Computed values

| Crystal | Symmetry | Functional | Computed band-gap energy [eV] |
|---|---|---|---|
| Au2RuBr6 | C2/c, No. 15 | r²SCAN+rVV10 | 0.00 |
| Rb2PbTe3O12 | R-3m, No. 166 | r²SCAN | 1.35 |
| LiSrTa2O6F | Imma, No. 74 | HSE | 5.29 |
| RbLiCdS2 | C2/m, No. 12 | r²SCAN+rVV10 | 2.35 |
| SrGa3Ge | I4mm, No. 107 | r²SCAN | 0.00 |
| SrH2Cl2 | C2/m | HSE | 7.39 |
| K3TiBr7 | Cm, No. 8 | HSE | 2.01 |
| C12H11Cl2HgNOS | P-1, No. 2 | HSE | 3.63 |
| K5NaCl6 | C2/m, No. 12 | HSE | 6.53 |
| NpBr4F | I4/m | r²SCAN+rVV10 | 0.92 |
| InTi4N3 | P6_3/mmc, No. 194 | HSE | 0.00 |
| LiCa2BiSe4 | P2/m, No. 10 | HSE | 2.24 |
| Sr2BiAs2 | P4/mbm, No. 127 | HSE | 0.00 |
| CdSbAsO6 | P-31c | HSE | 3.75 |
| Gd2Rh2Cd | Immm | r²SCAN | 0.00 |
| SrZrF6 | Cmme | HSE | 8.72 |